Simulation summary

crystal, space group, theory, remark, result
ScAl₃S₄F₄, P3m1, HSE06+D3, -, calculated density 2.227 g/cm^3; avg. NN distance rNN 1.891 Å; a-axis lattice constant 7.412 Å
ordered MnSe₀.₅Te₀.₅, P3m1, MACE-MPA-0 (machine-learned potential), not the ground state, Voigt–Reuss–Hill shear modulus 13.72 GPa; VRH Young's modulus 36.81 GPa; elastic constant C11 57.56 GPa; elastic constant C12 28.49 GPa; elastic constant C13 27.16 GPa; elastic constant C33 66.93 GPa
intermetallic Sc₂IrNi₂Pt, C2/m, BEEF-vdW, -, calculated VBM–CBM gap 0.00 eV
Lu₂GeTe, I-42d, HSE06, -, calculated lowest direct bandgap 0.920 eV
Zr₂GeSb₃, P-4m2, r²SCAN, -, calculated density 7.563 g/cm^3; avg. NN distance rNN 2.932 Å; a-axis lattice constant 3.954 Å; lattice parameter c 8.712 Å; average first-shell bond length around the Sb site 3.113 Å
Sr₃Ca₃SeTeS₄, C2, PBEsol, -, calculated lowest direct bandgap 2.245 eV
Sr2RuSe4, I4/mmm, r²SCAN, -, N(E) within ~0.2 eV of EF 0.764 states/eV per atom
cesium rubidium rhodium oxide (Cs₃RbRhO₄), Cm, LDA, -, magnetic moment per atom 0.33 μ_B/atom